bare, unpassivated (-111) surface of the monoclinic polymorph of HfO₂, N atom (bonded to 2 C and Sn, and to Hf of the surface; one of 2 alike) of intact adsorbed Sn(NMe2)4, adsorbed at an areal density of 0.76/nm² | r2SCAN ΔSCF on r2SCAN+rVV10 geometries (remark: its lab check passed, but had no case like this) | N 1s binding energy (referenced to the vacuum level of the adsorbate-free surface, calibrated to one measured line): 403.16 eV
clean β-Si₃N₄(10-10) surface, surface N atom (bonded to 3 Si; 2.0 Å below the adsorbate-free surface's top heavy atom; N-Si 1.76 to 1.77 Å) beside intact adsorbed O3, adsorbed at an areal density of 0.76/nm² | HSE06 ΔSCF on r2SCAN+rVV10 geometries (remark: its lab check passed, but had no case like this; a bond of the surface opens) | N 1s binding energy (referenced to the vacuum level of the adsorbate-free surface, calibrated to one measured line): 403.66 eV | ΔE_B(N 1s) relative to the substrate line: 0.07 eV